DFT results

compound	symmetry	theory	depth of the opposite-spin valence-band top below the VBM [eV]
Rb$_2$CrF$_8$	C2/m	r2SCAN	0.57